[r²SCAN] LuTaPtZn (P4mm, #99): volume per atom = 18.2 Å³/atom
[optB88-vdW] ZrTiS4 (R-3m) (remark: doubtful: it includes the strain energy of another functional's geometry): ΔEf = -1.34 eV per atom
[GGA-PBEsol] HgGeO3 (R32, #155): theoretical Eg = 0.00 eV
[r2SCAN+rVV10] InGaSb2 (P3m1, #156): volume per atom = 31.7 Å³/atom
[r²SCAN] Hg2GeSe4 (I-4, #82), (100) plane strained biaxially by +1.5%: strain energy = 1.326 meV atom⁻¹, avg. in-plane stress (+ = tension) = 0.555 GPa
[GGA-PBE] Na2WSe4 (Fd-3m, #227): volumetric mass density = 4.479 g cm⁻³, ⟨dNN⟩ = 2.542 angstrom, cell length a = 11.74 angstrom, mean distance between the Se site and its first-shell neighbors = 2.335 angstrom
[GGA-PBE] AgInSe2 (R-3m, #166): density of states within about 0.2 eV of the Fermi energy = 0.311 states/eV per atom, average Fermi velocity = 4.557 10⁵ m/s
[revPBE] Al2AsSb (P-4m2, #115): ΔEf = -0.31 eV per atom
[GGA-PBE] AgMo3 (Cmmm): volumetric mass density = 10.11 g cm⁻³, ⟨dNN⟩ = 2.715 angstrom, cell length a = 3.202 angstrom, b-axis lattice constant = 4.410 angstrom, lattice constant c = 9.203 angstrom, average nearest-neighbor distance at the 8-coordinate Ag site = 2.810 angstrom
[LDA] chalcopyrite CuGaSe2, (001) plane strained biaxially by +1.5%: strain energy = 2.548 meV atom⁻¹, avg. in-plane stress (+ = tension) = 1.308 GPa
[PET-OMat-S (machine-learned potential)] Au4PbSiP2As2 (Amm2, #38): volume per atom = 21.5 Å³/atom
[GGA-PBE] NaNO2 (Imm2, #44), +0.8% uniaxial strain parallel to [010] (remark: without LO-TO splitting): ω_max(Γ) = 1289 cm⁻¹ [experimental value: unstrained NaNO2 (ferroelectric, Imm2): highest zone-centre phonon 1320 cm⁻¹ (298 K, A1 internal mode nu1, only TO modes listed)]
[rVV10] AlB2N3 (R32, #155), P = 1 GPa: cell length a = 4.709 angstrom, lattice constant c = 19.03 angstrom, volumetric mass density = 2.471 g cm⁻³, ⟨dNN⟩ = 1.534 angstrom, minimum distance from N to its nearest neighbors = 1.394 angstrom, maximum first-shell bond length around nitrogen = 1.571 angstrom
[rev-vdW-DF2] rock-salt TiC (remark: without LO-TO splitting): ω_max(Γ) = 518 cm⁻¹
[GGA-PBEsol] 2H-CuInO2, (0001) plane strained biaxially by -1.2%: strain energy = 2.824 meV atom⁻¹, avg. in-plane stress (+ = tension) = -2.353 GPa
[MACE-MPA-0 (machine-learned potential)] KLuS2 (R-3m, #166), P = 2 GPa: lowest optical phonon frequency at Γ (imaginary shown as negative) = 101.3 cm⁻¹
[LDA] Na2NI (P-6m2): ΔEf = -0.88 eV per atom
[HSE06@PBE] K2AgBi (Cmcm, #63), +0.75% uniaxial strain parallel to [100]: theoretical min. direct gap = 1.453 eV
[PET-OMat-S (machine-learned potential)] Sn2Pb3Si3 (Pm, #6) (remark: doubtful: it relaxed to a cell whose proportions differ from the given one's by over 8%): ΔEf = 0.29 eV per atom
[r²SCAN] LaSb5O12 (R-3m, #166), (0001) plane strained biaxially by +2.4% (remark: doubtful): harmonic average of the effective mass of holes over crystal directions = 1.701 m_0
[r²SCAN] TaSi5Ge6 (C2, #5) (remark: doubtful): density of states within about 0.4 eV of the Fermi energy = 0.287 states/eV per atom
[GGA-PBE] ilmenite TiFeO3 (R-3, #148), (0001) plane strained biaxially by +2.4%: out-of-plane strain ε⊥ for the (0001) orientation = -2.321 %
[GGA-PBE] RuFeCS, two-dimensional structure: density of states within about 0.2 eV of the Fermi energy = 0.908 states/eV per atom, degree of spin polarisation around EF = -12.94 %, largest atomic spin magnetic moment = 0.655 μ_B
[GGA-PBEsol] Cs2Pb2Cl3Br3 (P-4m2, #115), P = 1 GPa: harmonic average of the effective mass of holes over crystal directions = 0.134 m_0